First-principles data

Compound, Case, Functional, Remark, E_B(Al 2p3/2) − E_B(substrate Al 2p3/2) [eV], Al 2p3/2 BE shift from the substrate line (initial-state part only) [eV], Final-state component of the Al 2p3/2 CLS (referenced to the substrate line) [eV]
bare a-Al2O3 surface, "surface Al atom (bonded to 4 O, and to Cl of the adsorbate; 1.0 Å below the adsorbate-free surface's top heavy atom) beside reacted AlMe2Cl (split into C2H6Al (on Al and O) and Cl (on Al)), 0.90 nm⁻² coverage", r²SCAN ΔSCF on r²SCAN+rVV10 geometries, "its lab check passed, but had no case like this; one small patch, and a learned potential made the glass; other products may be lower", 0.38, 0.37, 0.01